| crystal | symmetry | system | theory | result |
|---|---|---|---|---|
| GaZr2C MAX phase | - | - | MS0 | average volume per atom 16.9 Å³ per atom |
| TiPt2Se6 | P-3m1 | at 8 GPa | rVV10 | lowest Γ-point phonon frequency excluding acoustic modes (imaginary reported as negative) 43.18 cm⁻¹ |
| Ag2AsPN4 | No. 82 | - | r2SCAN+D3(BJ)-ATM | formation energy per atom 0.14 eV atom⁻¹ |
| Al3ZnTi3Si2 | No. 189 | - | DFT (PBEsol) | lowest Γ-point phonon frequency excluding acoustic modes (imaginary reported as negative) 154.0 cm⁻¹ |